Calculated properties

orthorhombic hafnium oxide (HfO₂) in #29, In incorporated on the Hf sublattice, charge -2, spin 1/2, about C1 symmetry, nucleus: O with 2 Hf at 2.03 Å and 1 In at 2.15 Å, 2.15 Å from the atom with the most spin
functional: PBEsol on HSE06 geometries
remark: this charge is never the stable one; the electron may be partly the host's own
isotropic hyperfine parameter a for ¹⁷O: -94.6 MHz
axial component of the ¹⁷O hyperfine tensor, (A∥ − A_iso)/2: -8.07 MHz
quadrupolar coupling constant χ of oxygen-17: 1.76 MHz
Voronoi spin population of the atom: 0.067 electrons